Computed values

HSE06 hybrid DFT predicts that YCeGeCl₂ (No. 156) has a computed min. direct gap of 0.57 eV.